Simulation summary

substrate-free HfO2 film 6 cation layers thick, cut parallel to the (100) plane of the non-polar Pbcn crystal, hkl for a 4.9 × 5.7 × 5.2 Å cell, ε_biax = -3%, bare / one-shot HSE06 on r2SCAN+rVV10 orbitals and geometries (remark: not checked against measurements; the film left that phase as it relaxed, and what it became depends on the search) / (E_slab − N·E_bulk)/(2A), with E_bulk at the same strain as the slab: 1.607 J/m² / excess energy over the strain-free bulk monoclinic polymorph (P21/c): 581.8 meV per cation
unsupported 8-cation-layer (011) slab cleaved from ferroelectric o-Hf0.5Zr0.5O2 (Pca21), polar axis c, Hf and Zr in alternate planes, at +1.5% biaxial strain, bare, faces named by its polarization as cut / r2SCAN on r2SCAN+rVV10 geometries (remark: not checked against measurements; the film left that phase as it relaxed, and what it became depends on the search) / (E_slab − N·E_bulk)/(2A), with E_bulk at the same strain as the slab: 1.417 J/m² / excess energy over the strain-free bulk monoclinic polymorph (P21/c): 492.5 meV per cation / difference in vacuum energy level, positively poled face minus negatively poled face: 0.01 eV
unsupported 8-cation-layer (011) slab cleaved from ferroelectric o-ZrO2 (Pca21), polar c axis, +3% in-plane biaxial strain, unpassivated, face labels refer to the polarization before relaxation / PBEsol on r2SCAN+rVV10 geometries (remark: not checked against measurements; the film left that phase as it relaxed, and what it became depends on the search) / (E_slab − N·E_bulk)/(2A), with E_bulk at the same strain as the slab: 1.193 J/m² / excess energy over the strain-free bulk monoclinic polymorph (P21/c): 495.4 meV per cation / difference in vacuum energy level, positively poled face minus negatively poled face: 0.00 eV